interstitial O in amorphous In-Ga-Zn oxide (In:Ga:Zn = 10:1:1), at a site where it rests at charge 0 as a peroxide ion, with O bonded to In at 2.18 Å, In at 2.26 Å, and O bonded to In at 2.16 Å, In at 2.22 Å, Fermi level at the conduction band minimum, against ½O2 by DD-PBE0 (remark: a learned potential made the glass; not checked against measurements, and a related check on crystals missed; a single hole may be bound too weakly; one site in one model) => formation energy (charge -1) 0.61 eV
layered hexagonal (held flat) AlN, clamped to the wurtzite phase's (0001) plane at +2% biaxial strain by r²SCAN (remark: not checked against measurements) => energy relative to the wurtzite film 290.3 meV per formula unit
ZnH + NH₂ dissociation channel of the isolated ZnH(NH₂) molecule by PBE0-D3(BJ)//ωB97X-D3(BJ) (remark: not checked against measurements) => bond dissociation energy at 0 K 3.47 eV
hydroxylated ZnO (wurtzite) (0001), 5.6 bridging OH/nm^2, reaction O-H* + SiMe3(NMe2) → O-SiMe3* + HNMe2 (first ligand exchange), surface cell area 1.08 nm² by r²SCAN+rVV10 (remark: the polar slab has an unscreened field) => zero-point correction to the transition-state energy (relative to the separated reactants) -0.01 eV, zero-point correction to the reaction energy (from the separated reactants to the separated products) 0.06 eV
gaseous GaH2(OtBu), name: (tert-butoxo)dihydridogallium by ωB97M-V//ωB97X-D3(BJ) => change in the cation's energy on relaxing from the neutral's geometry -0.77 eV
amorphous In-Ga-O with In:Ga = 1:2, O atom (bonded to 2 In and 1 Ga; 3.79 Å from the defect) at interstitial H (charge -1; as H on metal; nearest metals In at 1.8 Å, In at 2.0 Å, Ga at 2.8 Å, In at 3.0 Å and In at 3.6 Å) by HSE06 on r²SCAN geometries (remark: such values missed their lab check; a learned potential made the glass; usually not the lowest form at this charge; includes a lasting rearrangement of the glass) => quadrupole coupling C_Q of ¹⁷O 5.63 MHz
amorphous In-Zn-O with In:Zn = 1:3, In atom (bonded to 5 O; to 6 O without the defect; 2.57 Å from the defect) at interstitial H (charge -1; as a hydroxyl; nearest metals Zn at 2.2 Å, In at 2.4 Å, Zn at 2.5 Å, In at 2.6 Å and Zn at 2.6 Å) by r²SCAN (remark: such values missed their lab check, which had only other elements; a learned potential made the glass; it may ionize in a larger cell; metals trap two of the electrons, and in HSE06 such forms are almost never as stable as charge +1; includes a lasting rearrangement of the glass) => quadrupole coupling C_Q of ¹¹⁵In -167 MHz, field-gradient asymmetry η 0.79
reaction Mo(C6H6)* → Mo(cyclo[CCHCHCHCHCH])* + H* on Mo(110) by r²SCAN+rVV10//rev-vdW-DF2 (remark: the same calculation in rev-vdW-DF2 missed its lab check) => activation barrier from the adsorbed reactant 0.96 eV
V-doped polar orthorhombic (Pca2_1) HfO₂ with V on 12.5% of the cation sites and compensating vacancies on 3.12% of the cation sites, stress-free, one SQS (Hf₂₇V₄O₆₄), homogeneous switching, polar layers become spacers and spacers become polar by r²SCAN+rVV10 => volume per cation site (at the transition state) 34.07 Å³, theoretical band gap (at the transition state) 1.76 eV
cubic copper in Fm-3m, no. 225, interstitial He (Heᵢ) diffusion by r²SCAN+rVV10 on rescaled r²SCAN geometries (remark: not checked against measurements) => migration barrier for diffusion in three dimensions (without zero-point energy) 0.09 eV, migration barrier for diffusion in three dimensions (with zero-point energy from r2SCAN) 0.06 eV
amorphous Si3N4 with 4.3 NH2 and 4.3 NH per nm², reaction [C3H4F3S]* + MoO2Cl2 → Cl* + [C3H4F3S]MoO2Cl at a full inhibitor layer of CF3C2H4SH (bound by CF3C2H4SH + NH2* → C3H4SF3* + NH3; 3.4 per nm²), less one molecule per cell,, 1.16 nm² cell by r²SCAN+rVV10 (remark: an unconfirmed saddle; one patch of a glass that a learned potential made; the reference layer relaxed to a lower form; the slab has a lower form) => reacting Mo-S distance at the transition state 2.60 Å, reacting Cl-Si distance at the transition state 2.25 Å, reacting Mo-Cl distance at the transition state 2.79 Å, reacting S-Si distance at the transition state 2.82 Å
Si nitride Si-N bond cleavage by F⁻ (Si(OH)₃-NHSiH₃ cluster, water as solvent), 3 additional explicit water molecules, 1 M etchant, associative mechanism by ωB97M-V/C-PCM//B3LYP-D4 (remark: this method missed its lab check) => Gibbs energy of the fourth transition state relative to the separated reactants (Si-N breaks, 25 °C) 46.6 kJ/mol, Gibbs energy of the product complex relative to the separated reactants (25 °C) -6.9 kJ/mol
Ti(C₂H₄)Br₃* → TiBr₃* + C₂H₄* step on the Al-terminated (110) facet of γ-TiAl by harmonic transition-state theory on RPBE//rev-vdW-DF2 => log10 of the forward rate constant in s⁻¹ (200 °C) 7.9, log10 of the forward rate constant in s⁻¹ (300 °C) 8.8, log10 of the forward rate constant in s⁻¹ (400 °C) 9.5
aqueous cleavage of the Sn-O bond of Sn(OH)3-OSn(OH)2CH3 (a cluster model of a tin-oxo resist) by HF2⁻, 3 further explicit waters, etchant at 1 mol/L, a second alternative to the lowest path found, a path on which the metal first binds the new group by ωB97M-V/SMD//B3LYP-D4 (remark: this method missed its lab check; the metal has fewer neighbors than in many solids, so may react far more easily than its film; the metal may hold too few waters; ωB97M-V's barriers on metals are below measured ones; forms with a further bridge, which can be much lower, were left out) => Gibbs energy barrier at 25 °C (largest rise from the reactants or any minimum reached first) 53.1 kJ/mol
gaseous BCl2(OH), name: dichloro(hydroxy)borane by ωB97M-V//ωB97X-D3(BJ) => Cl 3p share of the orbital emptied by vertical ionization 98 %, root-mean-square radius of the orbital emptied by vertical ionization 1.9 Å
beta-gallia, As-on-Ga substitution, Ga_oct site, charge state +2, scattering by free carriers not included, isotropic average by PBEsol (partly with r²SCAN force constants) + T-matrix and Boltzmann transport (remark: the same calculation in r2SCAN missed its lab check on dopants that give free carriers; the defect's scattering is probably a little low) => threshold defect concentration (lowering the lattice thermal conductivity at 300 K by 10%) 1.4e+20 cm⁻³
monoclinic (P21/c) Hf0.5Zr0.5O2 with Ce on 6.25% of the cation sites, stress-free, one quasi-random Hf15Zr15Ce2O64 cell by HSE => mean static permittivity (at fixed strain) 18.9, lowest principal static permittivity (at fixed strain) 16.1, middle principal static permittivity (at fixed strain) 19.4, highest principal static permittivity (at fixed strain) 21.2
one In atom on suspended single-layer 1T-HfS₂ with a closest-spaced pair of V_S, one per face, adsorption site, 46-atom periodic sheet by HSE06+rVV10 on r²SCAN+rVV10 geometries (remark: the spin state depends on the k-mesh) => highest filled level relative to the vacuum (on the atom's side) -4.91 eV, lowest empty level relative to the vacuum (on the atom's side) -4.61 eV
reaction IrCp(CO)* → Ir(CO)* + (Cp)* on Ir(111) by RPBE//rev-vdW-DF2 (remark: this method puts whole depositions too far uphill) => reaction energy (each species adsorbed separately) 0.46 eV
a free-standing (210) film of 14 cation layers cut from rock salt (Fm-3m) MgO, bare by r²SCAN+rVV10 (remark: the same calculation in HSE06 missed its lab check; the k-mesh can miss a band edge) => ionisation energy (from the bulk band edge, mean of both faces) 5.61 eV
gas-phase reaction SnMe3(NHiPr) → SnMe3(NH2) + propene by ωB97M-V//PBE0-D3(BJ) (remark: not checked against measurements) => reaction enthalpy at 298 K 65.1 kJ/mol, Gibbs energy of reaction at 298 K and 1 bar 10 kJ/mol, Gibbs energy of reaction at 500 K and 1 bar -29 kJ/mol, Gibbs energy of reaction at 700 K and 1 bar -69 kJ/mol
OsO4 adsorbed on α-cristobalite SiO2(101) with 4.9 single silanols per nm², coverage 0.61 per nm², intact by ωB97M-V//r²SCAN+rVV10 (remark: the same calculation in r2SCAN+rVV10 missed its lab check) => adsorption energy (negative if bound) -0.42 eV
stack of monoclinic HfO2(010) between W(110) electrodes with 5.6 more O per nm², interface #2 by HSE (remark: one small model of the interface; this method failed its lab check on electron barriers) => hole barrier from the Fermi level to the oxide's VBM 3.73 eV
Sn(OH) + OH dissociation channel of the isolated Sn(OH)₂ molecule by r²SCAN-D4//ωB97X-D3(BJ) (remark: not checked against measurements) => bond dissociation energy at 0 K 4.05 eV
Pd2Si in P-62m, interstitial Pd by RPBE + transition-state theory with r²SCAN vibrations (remark: the same calculation in r2SCAN missed its lab check on diffusion in compounds; the vibrations may not be converged with the k-points; the crystal distorts easily, so it may depend on the cell; may be far off, as the crystal is nearly unstable) => log10 of the defect's own diffusion coefficient in cm²/s at 300 °C (in the basal plane) -4.6
a-InGaZnO (In:Ga:Zn = 1:3:6), O atom (of a hydroxyl; neighbours Zn at 1.98 Å (which has 4 O), In at 2.13 Å (5 O); H at 0.970 Å; 0.97 Å from the defect) at an O vacancy holding two H (charge +2; as one H on metal and a hydroxyl; the missing O was bonded to 1 Ga and 3 Zn; nearest metals Ga at 1.8 Å, Zn at 2.1 Å, Zn at 2.3 Å, Zn at 2.8 Å and Zn at 3.3 Å) by r²SCAN (remark: such values missed their lab check; a learned potential made the glass; the structure isn't a minimum in HSE06; the sign means little, as η is near 1) => quadrupole coupling C_Q of ¹⁷O 7.38 MHz, field-gradient asymmetry η 0.89
SiO₂/strained-Si₀.₇₅Ge₀.₂₅(001) (in-plane lattice constant of Si), interstitial H (charge +1; 1.0 Å into the Si0.75Ge0.25 from the interface; nearest its centre are H at 0.0 Å, Si at 1.6 Å and Si at 1.6 Å) in a stack by PBEsol on HSE06 geometries (remark: atoms' shifts narrowly missed their lab check; one small model of the interface; the alloy is an ordered stand-in) => initial-state Si 2p binding-energy shift caused by the defect (one atom 4.1 Å from the defect's centre) 0.37 eV
zinc-blende Al₀.₇₅Sc₀.₂₅N co-doped with 4.17% Be on the cation sublattice and 4.17% O on the anion sublattice, cell and ions relaxed to zero stress, single Al₃₄Sc₁₂Be₂N₄₆O₂ SQS cell by r²SCAN+rVV10 => effective coordination number of N 3.8, mean bond length of N 1.921 Å, effective coordination number of O 2.8, mean bond length of O 1.893 Å
monoclinic hafnium zirconate in Pc, no. 7, Al-Al pair (Al_Hf–Al_Hf), polar o-phase, (001) planes stacked Hf/Zr/Hf/Zr, q = -2 by r²SCAN (remark: such values missed their lab check, which had only other elements) => initial-state Zr 3d binding-energy shift from the perfect crystal (one atom 2.7 Å from the defect's centre) -0.33 eV, initial-state Zr 3d binding-energy shift from the perfect crystal (one atom 3.4 Å from the defect's centre) -0.64 eV, initial-state Hf 4f binding-energy shift from the perfect crystal (one atom 4.3 Å from the defect's centre) -0.56 eV, initial-state Zr 3d binding-energy shift from the perfect crystal (one atom 5.3 Å from the defect's centre) -0.53 eV
Ni3Sn in P63/mmc by r²SCAN (remark: not checked against measurements) => squared Drude plasma energy (along a) 11.2 eV², squared Drude plasma energy (along c) 27.1 eV²
gas-phase reaction Zn(iBu)2 → Zn(iBu) + iBu by PBE0-D3(BJ) (remark: the same calculation in ωB97M-V missed its lab check) => bond dissociation enthalpy at 298 K 274.7 kJ/mol, reaction entropy at 298 K and 1 bar 201 J/(mol K)
threefold-coordinated Si atom bonded to two N and one O, close to the Si₂N₂O/Si(001) interface, 3.5 Å into the amorphous Si2N2O from interface 1, total charge +1, reaction: among the atoms of Si-H + H on an anion, a step that breaks O-H and forms H-H by HISS (remark: one path at one site in one model; the H2 is bound to the site; the end is hardly a minimum; not checked against measurements) => energy of the final state relative to the neutral dangling bond alone, H2 in the gas and a hole at the valence edge of Si -0.13 eV